DFT results

| Compound | Symmetry | System | Functional | Substitution energy [eV] |
|---|---|---|---|---|
| Ti2CO2 | I-4m2 | P-on-C substitution (P_C), substitution level 1/5 | PBE+D3(BJ) | -1.40 |